| crystal | system | functional | remark | result |
|---|---|---|---|---|
| Ge(100)-(2×1), with one H on each dimer atom | etch step (*Ge)2GeI2 → the surface without it + GeI2(g) (GeI2 leaving; once the site has reacted with 1 HI), 1.28 nm² cell | r²SCAN+rVV10 | its k-points omit Γ, so the gap may be too wide | highest occupied level of the slab relative to the vacuum level before reaction -5.18 eV; slab LUMO energy vs. vacuum before the reaction step -3.69 eV; E$_{HOMO}$ of the reacted slab (E$_{vac}$ = 0, any gas product removed) -5.07 eV; position of the slab's lowest empty electronic level after the step and loss of any gaseous product (vacuum level set to zero) -4.61 eV |
| OH-terminated amorphous SiO$_2$ (4.1 OH nm⁻²) | reaction O-H* + O-Pd(acac)* → (O)2Pd* + Hacac (later ligand exchange; following O-H* + Pd(acac)2 → O-Pd(acac)* + Hacac; the grafted Pd is bonded to one O and one OH of the surface), cell area 1.45 nm² | r²SCAN+rVV10 | may be largely strain; one patch of a glass that a learned potential made | vacuum-referenced highest occupied level of the reacted slab once any volatile product has desorbed -6.95 eV; slab ε$_{LUMO}$ referenced to the vacuum level (after the step, any evolved gas removed) -5.76 eV; Δμ$_z$ per cell (z outward, surface after the step minus surface before, any gaseous product removed) -0.07 e Å |